Simulation summary

DFT-HSE06 predicts that tetragonal potassium hexafluoronickelate(III) [I4/m] has a theoretical minimum direct energy gap of 3.35 eV.
DFT-HSE06 gives monoclinic F7 Si1 Yb1 [P21] a theoretical VBM–CBM gap of 6.27 eV.
DFT-r2SCAN gives trigonal Ir1 O6 Sc1 Ti1 [P-31c] a mean Bader atomic volume of scandium of 8.6 Å3, a mean Bader atomic volume of titanium of 6.8 Å3, a mean Bader atomic volume of iridium of 11.3 Å3 and a mean Bader atomic volume of oxygen of 12.3 Å3.
r2SCAN+U predicts that LiCrVO4 [Imma] has a theoretical minimum direct energy gap of 1.18 eV.